DFT results

crystal	space group	system	functional	remark	substitution energy [eV]
AlB2-type VB2	P6/mmm	gallium-on-boron substitution, 1 in 16	DFT-PBEsol	-	4.24
tetragonal Cu4La2MgSi3	P-4m2	calcium-on-magnesium substitution, 1 in 4	DFT (LDA)	doubtful: it includes the strain energy of another functional's geometry	0.64
monoclinic CuCaF5	C2/c	yttrium-on-calcium substitution, 1 in 4	WC	not the ground state; doubtful: it includes the strain energy of another functional's geometry	-4.39
chalcopyrite InAgS2	I-42d	rhodium-on-indium substitution, 1 in 8	DFT-r2SCAN	-	2.65
β-MoB2	-	selenium-on-boron substitution (site 1 of 2), 1 in 16	DFT-PBEsol	-	3.16
C15 V2Ta	-	antimony-on-vanadium substitution, 1 in 16	r²SCAN+rVV10+SOC	-	-0.71
hexagonal SnNi3	-	yttrium-on-tin substitution, 1 in 6	DFT-PBEsol	-	0.12
chalcopyrite SnZnAs2	-	gold-on-zinc substitution, 1 in 8	optB88-vdW	doubtful: it includes the strain energy of another functional's geometry	1.02
orthorhombic Al8Cu3Ag2	Cmmm	indium-on-silver substitution, 1 in 4	SCAN+rVV10	doubtful: it includes the strain energy of another functional's geometry	1.50
2H-CuAlO2	P63/mmc	Pb substituting for Cu, 1 in 8	DFT (LDA)	doubtful: it includes the strain energy of another functional's geometry	1.35
VAu3	Pmmn	Ta substituting for V, 1 in 8	DFT-r2SCAN	doubtful: it includes the strain energy of another functional's geometry	0.19
orthorhombic Ga4Ni3RhY2	C222	mercury-on-gallium substitution (site 1 of 3), 1 in 12	optPBE-vdW	doubtful: it includes the strain energy of another functional's geometry	1.29